1. Ru (0001), bare, RuO4 adsorbed on a full inhibitor layer of benzenethiol (bound by PhSH → C6H5S* + ½ H2; 1.9 per nm²), A = 1.57 nm² per cell: r2SCAN+rVV10 closest approach of the molecule's O to any surface Ru atom 2.18 Å, height of the precursor Ru atom above the topmost heavy atom of the undisturbed layer 1.3 Å, net molecular charge in the adsorbed state (Bader partitioning) -1.29 e